DFT results

According to PBEsol, tetragonal BiNi₄Ag₄ (I4/mmm) has a bulk modulus B of 133 GPa.
At the MACE-MPA-0 (machine-learned potential) level, orthorhombic GaCr₃N (Cmcm) shows a bulk modulus B of 127 GPa.